PET-OMat-S (machine-learned potential) predicts that BiCa2Sb (space group R3m) has a compression modulus of 32 GPa.
PBEsol gives Zn5MnHf6 (space group Immm) a compression modulus of 134 GPa.
PBEsol predicts that Rb2NaMnH6 (space group P-3m1) has a compression modulus of 13 GPa.
PBEsol gives WNb3 (space group R-3m) a compression modulus of 214 GPa.